DFT results

Within r²SCAN, Zn2SnO4 (P4122) with Ge on 6.25% of the Zn sites (1.5×10²¹ cm⁻³) (periodic array of neutral dopants, site beside 4 O, at the undoped r2SCAN lattice, second-lowest competing form, moved to the site beside 6 O, site symmetry 2) (remark: not checked against measurements) is found to have an energy relative to the preferred form with site symmetry 2 of 0.29 eV, a mean nearest-neighbor distance of Ge of 1.955 Å, a shortest nearest-neighbor distance of Ge of 1.909 Å, a longest nearest-neighbor distance of Ge of 2.012 Å and a displacement of Ge from the lattice site of 0.05 Å.